[hybrid DFT (HSE06)] W3Rh2Pt (P3m1, no. 156): electronic density of states near the Fermi level (within about 0.2 eV) = 0.711 states/eV per atom